Simulation summary

Within ωB97X-D3(BJ), the transition state of the gas-phase ligand exchange Ta(N(CH3)2)5 + SiH2Cl2 → TaH(N(CH3)2)4 + SiHCl2N(CH3)2 (reaction step 1 of 2 on the singlet potential energy surface) is found to have a distance between the Ta and N atoms whose bond is broken in the reaction of 2.09 Å, a Mayer bond order for the tantalum–nitrogen bond that undergoes cleavage in the reaction of 0.94, a distance between the Si and H atoms whose bond is broken in the reaction of 1.48 Å, a Mayer bond order for the silicon–hydrogen bond that undergoes cleavage in the reaction of 0.81, a r(Ta–H) for the bond made in the reaction of 2.39 Å and a Mayer bond order of the Ta–H bond formed in the reaction of 0.10.